Computed values

ωB97X-D3(BJ) predicts that gaseous V(SiH3)3 (name: tris(silyl)vanadium) has a center-to-ligand d_min(V–Si) of 2.243 Å, a longest V–Si distance from the central atom to a ligand of 2.498 Å, a minimum bond angle θ(Si–V–Si) of 80 degrees and a maximum Si-V-Si angle of 90 degrees.
PBEsol predicts that the platinum telluride PtTe (#166) (at the r2SCAN equilibrium geometry) (remark: without dispersion, so weakly bound layers or chains may lie too far apart) has an average carrier speed at the Fermi level of 8.27 ×10⁵ m/s.
r2SCAN gives a free-standing (112) slab, 0.43 nm thick, of tantalum phosphide TaP (#109) (4 atomic layers thick, inequivalent surfaces, Ta termination on top, current in the [1-10] direction at 300 K) (remark: not checked against measurements; gapped, so only thermal carriers conduct and the value is very unsure) a ballistic conductance per unit width G/W of 0.127 G₀/nm, a Sharvin conductance per unit area of 0.0226 ×10¹⁵ S/m², a ballistic conductance per area normalized to the bulk value of 0.418 and a conductivity normalised by its bulk value at the same constant τ of 0.156.
RPBE on rescaled rev-vdW-DF2 geometries predicts that the Sb_Co defect 0.9 Å beneath the Co/Si-terminated (100) surface of CoSi (antimony relaxes away from the ideal site) (remark: the same calculation in rev-vdW-DF2 missed its lab check on pure metals; reference state: metastable, as a structure with a displaced host atom lies over 1 eV lower) has an impurity segregation energy, E(this site) − E(same site type 4.3 Å deep) of -5.23 eV.